Computed values

HSE06-D3(BJ)//r²SCAN+rVV10 with a ωB97M-V cluster correction run on (110) surface of silicon with every outermost atom terminated by a single hydrogen atom, etch step Br2(g) → Br (held as an anion, near the surface but with no covalent bond to it) + Br (on a further Si and its neighbour Si), with the surface's Si-Si parted (the first reaction of Br2 near the Si-Si chain bond of (*Si)(*SiH)2SiBr), 1.25 nm² cell (remark: not checked against measurements) finished: binding energy of the reactant to the surface (negative if bound) = -0.33 eV, product energy relative to the separated reactants = 0.37 eV
HSE06-D3(BJ)//r²SCAN+rVV10 run on α-cristobalite SiO2(101) surface with a single-silanol density of 4.9 nm⁻², reaction O-Cr(C5H5)* + H2O → O-Cr(OH)* + CpH (co-reactant's ligand exchange; following O-H* + CrCp2 → O-Cr(C5H5)* + CpH; the grafted Cr is bonded to one O and one OH of the surface), 1.63 nm² cell (remark: not checked against measurements) finished: binding energy before reaction (negative if bound) = -0.83 eV, overall reaction energy, from separated reactants to separated products = 0.70 eV, ΔE_rxn from the separated reactants to the adsorbed products, prior to desorption = -0.47 eV, E_des of the gaseous product = 1.17 eV
HSE06-D3(BJ)//r²SCAN+rVV10 run on (111) surface of germanium with every outermost atom terminated by a single hydrogen atom, etch step (*Ge)SiH2(OH) + HF(g) → *GeH + SiH2F(OH)(g) (HF breaking the last Si-Ge back bond), 1.25 nm² cell (remark: not checked against measurements) finished: binding energy of the reactant to the surface (negative if bound) = -0.40 eV, energy of the separated products relative to the separated reactants = -0.88 eV, ΔE (separated reactants → adsorbed products) = -1.13 eV, desorption energy of the gas-phase product = 0.25 eV
RPBE//r²SCAN+rVV10 run on AlN(11-20) slab, otherwise clean, reaction H2(g) + C2H5* → H* + C2H6(g) (exchange with a surface group; the molecule's H atom bonds to the surface group's C atom, and the rest of the molecule stays on the surface) at a surface Al atom, a neighbouring N bears H, 1.07 nm² cell (remark: not checked against measurements) finished: initial-state adsorption energy ΔE_ads (negative if energetically favourable) = 0.02 eV, energy of the separated products relative to the separated reactants = -0.60 eV
HSE06-D3(BJ)//r²SCAN+rVV10 run on adsorbate-free GaAs(110), etch step NF3(g) → F (on 1 Ga) + NF2 (on 1 As) (NF3 breaking its N-F bond), 1.35 nm² cell (remark: not checked against measurements) finished: binding energy of the reactant to the surface (negative if bound) = -0.20 eV, product energy relative to the separated reactants = -1.95 eV
RPBE//r²SCAN+rVV10 run on amorphous InGaZnO4 surface with 6.9 OH groups per square nanometer, reaction O-H* + SnCl4 → O-SnCl3* + HCl (first ligand exchange), 1.16 nm² cell (remark: not checked against measurements; one patch of a glass that a learned potential made) finished: initial-state adsorption energy ΔE_ads (negative if energetically favourable) = -0.15 eV
HSE06-D3(BJ)//r²SCAN+rVV10 run on clean InP(110) slab, reaction SbH3(g) → SbH2* + H* (dissociative adsorption; SbH2 goes to the In atom and H to the P atom) at two bonded surface atoms (bare In and bare P), 1.47 nm² cell (remark: not checked against measurements) finished: initial-state adsorption energy ΔE_ads (negative if energetically favourable) = -0.86 eV, reaction energy ΔE (separated reactants → product) = -1.43 eV
rev-vdW-DF2//r²SCAN+rVV10 run on unmodified (001) face of monoclinic-phase HfO2, etch step CH2F2(g) → CH2F (on 1 Hf and 1 O) + F (on 2 Hf), with the surface's Hf-O parted (CH2F2 breaking its C-F bond), 1.06 nm² cell (remark: not checked against measurements; the surface is metastable, as it has a lower form) finished: initial-state adsorption energy E_ads (negative values indicate binding) = -0.61 eV, reaction energy relative to the separated reactants = -3.05 eV
rev-vdW-DF2//r²SCAN+rVV10 run on InN(000-1) with adsorbed H, reaction AlCl3(g) + H* → AlCl2* + HCl(g) (exchange with a surface group; the molecule's Cl atom bonds to the surface group's H atom, and the rest of the molecule stays on the surface) at a surface N atom, H on three top atoms in four, 1.30 nm² cell (remark: not checked against measurements) finished: binding energy before reaction (negative if bound) = -3.42 eV, overall reaction energy, from separated reactants to separated products = -0.46 eV, ΔE_rxn from the separated reactants to the adsorbed products, prior to desorption = -0.82 eV, E_des of the gaseous product = 0.36 eV
HSE06-D3(BJ)//r²SCAN+rVV10 run on β-Si3N4(0001) (NH2: 6.0/nm², NH: 6.0/nm²), reaction N-H* + SiHMe3 → N-SiMe3* + H2 (first ligand exchange), 1.50 nm² cell (remark: not checked against measurements) finished: initial-state adsorption energy ΔE_ads (negative if energetically favourable) = -0.42 eV, energy of the separated products relative to the separated reactants = -0.79 eV, energy of the adsorbed products relative to the separated reactants, prior to desorption = -0.84 eV, desorption energy E_des of the gaseous product = 0.05 eV
HSE06-D3(BJ)//r²SCAN+rVV10 run on LiF (100) surface, ligand transfer F* + Ga(NMe2)3 → NMe2* + GaF(NMe2)2, which hands NMe2 to a top Li atom (originally bonded to 5 F), 1.18 nm² cell (remark: not checked against measurements) finished: initial-state adsorption energy E_ads (negative values indicate binding) = -1.41 eV, overall reaction energy for the lowest-energy surface structure found, separated reactants to separated products = 2.10 eV
RPBE//r²SCAN+rVV10 run on adsorbate-free In0.5Ga0.5As(110), etch step CH2F2(g) → CH2F (on 1 As) + F (on 1 Ga) (CH2F2 breaking its C-F bond), 1.46 nm² cell (remark: not checked against measurements; the alloy is an ordered stand-in) finished: binding energy of the reactant to the surface (negative if bound) = 0.07 eV, product energy relative to the separated reactants = -0.43 eV
HSE06-D3(BJ)//r²SCAN+rVV10 run on fivefold-coordinated site on GaF3(01-12), ligand transfer F* + AlH(CH3)2 → H* + AlF(CH3)2, which hands H to a top Ga atom (originally bonded to 5 F), 2.01 nm² cell (remark: not checked against measurements) finished: initial-state adsorption energy E_ads (negative values indicate binding) = -2.73 eV, net reaction energy including product desorption, relative to the separated reactants = -0.69 eV, ΔE_rxn (separated reactants → adsorbed products, before desorption) = -2.97 eV, desorption energy (E_des) of the gas-phase product = 2.29 eV
rev-vdW-DF2//r²SCAN+rVV10 run on hydrogen-terminated diamond(111), one H atom per top C, etch step (*C)3CH + Cl(g) → (*C)3C• + HCl(g) (Cl• taking H), 0.88 nm² cell (remark: not checked against measurements; the gas has taken charge in one state, which semilocal DFT tends to put too low; without the halogen atom's spin-orbit coupling) finished: initial-state adsorption energy E_ads (negative values indicate binding) = -1.31 eV
rev-vdW-DF2//r²SCAN+rVV10 run on clean InAs(110), reaction Te(C2H5)2(g) → TeC2H5* + C2H5* (dissociative adsorption; TeC2H5 goes to the In atom and C2H5 to the As atom) at two bonded surface atoms (bare In and bare As), 1.57 nm² cell (remark: not checked against measurements) finished: binding energy before reaction (negative if bound) = -1.20 eV, reaction energy from separated reactants to product = -1.33 eV
rev-vdW-DF2//r²SCAN+rVV10 run on clean GaN(10-10), reaction NH3(g) → NH2* + H* (dissociative adsorption; NH2 goes to the Ga atom and H to the N atom) at two top atoms that face each other across a trough (bare Ga and bare N), 1.32 nm² cell (remark: not checked against measurements) finished: binding energy before reaction (negative if bound) = -1.51 eV, reaction energy from separated reactants to product = -1.52 eV
rev-vdW-DF2//r²SCAN+rVV10 run on hydroxylated In2O3 (bixbyite) (111), 3.4 bridging OH/nm^2, reaction O-GaEt2* + H2O → O-GaEt(OH)* + C2H6 (co-reactant's ligand exchange; following O-H* + GaEt3 → O-GaEt2* + C2H6; the grafted Ga is bonded to one O and one OH of the surface), 1.78 nm² cell (remark: not checked against measurements) finished: binding energy before reaction (negative if bound) = -0.96 eV, overall reaction energy, from separated reactants to separated products = -0.77 eV, E_rxn at the most stable site found (separated products vs. separated reactants) = -1.17 eV, ΔE_rxn from the separated reactants to the adsorbed products, prior to desorption = -1.01 eV, E_des of the gaseous product = 0.24 eV
HSE06-D3(BJ)//r²SCAN+rVV10 run on monoclinic ZrO2 (001) surface without adsorbates, etch step *ZrCl3 + *O + HCl(g) → *ZrCl3-Cl + *O-H (HCl splitting its H-Cl bond; once the site has reacted with 3 HCl), 1.07 nm² cell (remark: not checked against measurements; the surface is metastable, as it has a lower form) finished: binding energy of the reactant to the surface (negative if bound) = -0.40 eV
HSE06-D3(BJ)//r²SCAN+rVV10 run on amorphous ZrF4, ligand transfer F* + SiHCl(CH3)2 → Cl* + SiHF(CH3)2, which hands Cl to a top Zr atom (originally bonded to 6 F), 1.39 nm² cell (remark: not checked against measurements; one site of one small amorphous model) finished: initial-state adsorption energy E_ads (negative values indicate binding) = -0.76 eV, net reaction energy including product desorption, relative to the separated reactants = -0.12 eV, ΔE_rxn (separated reactants → adsorbed products, before desorption) = -0.83 eV, desorption energy (E_des) of the gas-phase product = 0.71 eV